Computed values

| crystal | space group | system | functional | remark | result |
|---|---|---|---|---|---|
| NbSbP2O10 | P4mm | - | r2SCAN | without LO-TO splitting | top optical phonon 1175 cm-1 |
| tetragonal CaMgSe<sub>2</sub> | P4/mmm, #123 | - | HSE06 | - | calculated band gap 2.14 eV |
| In3GaP3As | Pm | -0.75% biaxial strain in the (001) plane | r2SCAN50 | - | calculated smallest direct gap 3.484 eV |
| monoclinic Ag<sub>2</sub>Cu<sub>3</sub>Al<sub>2</sub> | C2/m, #12 | uniaxially strained by -3% along [001], zero transverse strain | PBEsol | - | density of states within about 0.2 eV of the Fermi level 0.262 states/eV per atom; energy relative to the unstrained cell 7.152 meV/atom; uniaxial stress, positive in tension -5.791 GPa |